DFT results

Compound	Case	Functional	Remark	Impurity segregation energy with respect to the substitutional position in bulk Mo (negative = attractive) [eV]
Pt-doped Σ9 (221)[1-10] symmetric tilt grain boundary in bcc Mo	substitutional at the most open Mo site, one solute per 0.89 nm²	r²SCAN	this method missed its lab check	-0.74